Calculated properties

When Ce3YO in Pm-3m, #221 (at 0.5 gigapascals) is calculated with PBEsol, the near-Fermi-level density of states (DOS, window half-width ≈ 0.2 eV) is 2.374 states/eV per atom.
We ran optB86b-vdW on Ag3AuSe2 in R32, #155 (uniaxially strained by +2% along [11-20], zero transverse strain) and found that its near-Fermi-level density of states (DOS, window half-width ≈ 0.2 eV) is 0.066 states/eV per atom.
When CuInSb in P4/nmm, #129 is calculated with HSE06, the near-Fermi-level density of states (DOS, window half-width ≈ 0.2 eV) is 0.384 states/eV per atom.
When YAu3Ge in P4mm is calculated with AM05, the near-Fermi-level density of states (DOS, window half-width ≈ 0.2 eV) is 0.435 states/eV per atom.